Computed values

| Compound | Space group | Case | Theory | Remark | Result |
|---|---|---|---|---|---|
| α-aluminium oxide | - | C_{O}-Si_{Al}, charge +1, spin 1, about C1 symmetry | HSE06 hybrid DFT | such values missed their lab check; not corrected for spin contamination | spin-spin dipolar zero-field splitting parameter D 21472 MHz; magnitude of the zero-field splitting parameter E (spin-spin contribution only) 170 MHz |
| MgZn₇Se₈ | F-43m | Sn_{Se}, an ordered alloy, on the 16e site with 4 Zn neighbours at a mean 2.47 Å, with the pure elements as reservoirs | HSE06 hybrid DFT | not checked against measurements | defect formation energy of the -2 charge state for EF at the valence band edge 8.46 eV |
| rhodium monosilicide | Pnma | Be impurity, rich limits set by the pure elements or spontaneous vacancies, ignoring other compounds | PBEsol on r²SCAN geometries | the same calculation in r2SCAN missed its lab check | activation energy for Si-vacancy-mediated diffusion at equilibrium under Rh-rich conditions, referenced to the most stable site 2.33 eV; activation energy for Si-vacancy-mediated diffusion at equilibrium under Si-rich conditions, referenced to the most stable site 4.92 eV |
| amorphous ternary oxide containing gallium and zinc in a mole ratio of 1 to 5 | - | O atom (bonded to 1 Ga and 2 Zn; to 1 Ga and 3 Zn without the defect; 2.64 Å from the defect) at an O vacancy holding one H (charge -1; as H on metal; the missing O was bonded to 4 Zn; nearest metals Zn at 1.6 Å, Zn at 1.8 Å, Zn at 2.1 Å, Zn at 2.3 Å and Zn at 3.1 Å) | HSE06 on r²SCAN geometries | such values missed their lab check; a learned potential made the glass; it may ionize in a larger cell; metals trap two of the electrons, and in HSE06 such forms are almost never as stable as charge +1 | NQCC C_Q for ¹⁷O 4.89 MHz |
| gas-phase addition reaction of OsO₄ with HI giving OsO₃(OH)I | - | - | ωB97M-V//ωB97X-D3(BJ) | - | Eckart tunneling correction factor for the highest transition state at 100 °C 2.8; Eckart tunneling correction factor for the highest transition state at 200 °C 1.8; Eckart tunneling correction factor for the highest transition state at 300 °C 1.5; Eckart tunneling correction factor for the highest transition state at 400 °C 1.3 |
| Pca2₁ HfO₂ with Y on 6.25% and V on 6.25% of the cation sites | - | stress-free, one quasi-random Hf28Y2V2O64 cell, single domain, axis 1 the long one and 3 along the polarization as counted from fluorite | HSE06 hybrid DFT | not checked against measurements | piezoelectric coefficient e31 -3.21 C m⁻²; piezoelectric coefficient e32 -2.23 C m⁻²; piezoelectric coefficient e15 -0.59 C m⁻²; piezoelectric coefficient e24 0.70 C m⁻² |
| titanium diboride | P6/mmm | Cdᵢ | PBEsol on r²SCAN geometries | not checked against measurements; may not be converged with the cell's size; it pushes an atom of B off its site | solution energy of Cd relative to bulk Cd 12.81 eV |
| hydrogen-passivated Ge(100)-2×1 surface with one hydrogen atom on each dimer atom | - | etch step (*Ge)2(*GeH)GeH + Br(g) → (*Ge)2(*GeH)Ge• + HBr(g) (Br• taking H), 1.28 nm² cell | RPBE//r²SCAN+rVV10 | r2SCAN+rVV10 missed its lab check on barriers; no saddle was found; semilocal DFT tends to lower or remove radicals' barriers; the barrier from the intact adsorbed state is unknown; the path is probably at a poor site | overall Ea (max. rise from any state to a later one, incl. desorption) 0.00 eV |
| amorphous ternary oxide containing gallium and zinc in a mole ratio of 1 to 1 | - | O atom (bonded to 2 Ga and 1 Zn; 2.94 Å from the defect) at an O vacancy holding one H (charge -1; as H on metal; the missing O was bonded to 1 Ga and 3 Zn; nearest metals Zn at 1.7 Å, Zn at 1.9 Å, Ga at 2.2 Å, Zn at 2.6 Å and Ga at 3.2 Å) | LAK on r²SCAN geometries | such values missed their lab check; a learned potential made the glass; metals trap two of the electrons | NQCC C_Q for ¹⁷O 5.07 MHz |
| step ZrI₄* + SiCl₃* → ZrI₃* + SiCl₃I* on the Si-terminated (021) facet of ZrSi₂ (axes c < a < b) | - | - | optB88-vdW//rev-vdW-DF2 | the same calculation in rev-vdW-DF2 missed its lab check; only an estimate, as no saddle converged; the top lies below the separated reactants or products | energy barrier measured from the isolated adsorbed reactants 0.92 eV |
| rutile germanium oxide | P4₂/mnm | Si_{Ge}-V_{Ge}, charge -2, spin 1, about C1 symmetry, nucleus: Ge with 6 O at 1.85 to 1.91 Å, 1.91 Å from the atom with the most spin | r²SCAN on HSE06 geometries | the isotropic part lacks core polarization | ⁷³Ge Fermi contact hyperfine interaction 5.69 MHz; ⁷³Ge axial hyperfine parameter b (defined by A∥ = a + 2b) -0.13 MHz |
| amorphous phase of InGaZnO₄ (270 K/ps quench) | - | O atom (neighbours Zn at 1.97 Å (which has 4 O), Zn at 1.99 Å (4 O), In at 2.16 Å (4 O), Zn at 2.24 Å (4 O); 4.4 Å from the defect) at an O vacancy holding one H (charge 0; as H on metal; the missing O was bonded to 1 In and 2 Ga; nearest metals Ga at 1.7 Å, Ga at 1.7 Å, Zn at 2.9 Å, In at 3.4 Å and Zn at 3.5 Å) | LAK on r²SCAN geometries | a learned potential made the glass; this form is never the stable one in HSE06 | s-like net spin within the atom's PAW radius 0.008 electrons; p-projected spin density integrated over the atomic PAW sphere 0.098 electrons |